Crystal  System  Functional  Remark  Gibbs adsorption energy within the harmonic approximation at 200 °C and 10 Pa [eV]  Gibbs adsorption energy within the harmonic approximation at 300 °C and 10 Pa [eV]  Gibbs adsorption energy within the harmonic approximation at 400 °C and 10 Pa [eV]
Al(CH₃CH(CH₂)CH₃)2(Me-AMD) adsorbed on the Al/Rh-terminated RhAl(110) surface  Me-amd: N,N'-dimethylacetamidinate  rev-vdW-DF2  this method missed its lab check on binding energies  -0.30  0.07  0.43